Computed values

When a single aluminum adatom on the aluminum/rhodium-terminated (110) face of CsCl-structured RhAl (ideal, unreconstructed surface) is calculated with PBEsol + transition-state theory with r2SCAN vibrations (remark: the same calculation in r2SCAN missed its lab check on pure metals' adatoms), the log10 D_defect (cm²/s) at 300 °C, ⊥ [001] is -9.0, the base-10 logarithm of the surface mass-transport coefficient δD in cm³ s⁻¹ across [001] at 100 °C, stoichiometric material is -32.3, the base-10 logarithm of the surface mass-transport coefficient δD in cm³ s⁻¹ across [001] at 300 °C, stoichiometric material is -24.7 and the base-10 logarithm of the surface mass-transport coefficient δD in cm³ s⁻¹ across [001] at 400 °C, stoichiometric material is -22.5.